CHGNet 0.3.0 (machine-learned potential) run on ordered Sn0.5Ge0.5O2 in Cmmm, No. 65 (remark: without LO-TO splitting) finished: highest optical phonon frequency at Γ = 734 cm⁻¹